First-principles data

At the HISS level, the (001) surface of Pd3CuZn (Cmcm) (4.0 Å film) shows a density of states within about 0.2 eV of the Fermi level of 0.297 states/eV per atom.